Q: What does HSE06 on r²SCAN+rVV10 geometries give for a 180° domain wall on the (100) plane of Pca2_1 Hf₀.₇₅Zr₀.₂₅O₂ (with the tetragonal pattern kept and the polar layers shifted by half a cell, cations ordered with one Zr in each 12-atom cell) (remark: not checked against measurements; no true barrier, as the top lies below an end in this method)?
A: The barrier for rigid one-step wall motion, O staying in its cation tetrahedron is -2.6 mJ/m².